We ran r²SCAN+rVV10 on the reaction In-O + H2O → In-OH + H-O of one molecule with one In-O bond in glassy In2O3 (at one 2.23 Å bond picked as typical, with the attacked In bonded to 6 O, and the leaving O to 4 In at angles of 101°, 103° and 114° to the bond, with the molecule beside it, before it reacts) (remark: a learned potential made the glass; other bonds change too) and found that its distance between the attacked In and the leaving O is 2.18 Å, its In···O separation of the attacked centre and the guest molecule's O is 2.96 Å, its d(O_molecule–H_transferred) is 1.00 Å and its distance between the leaving O and the transferred H is 1.61 Å.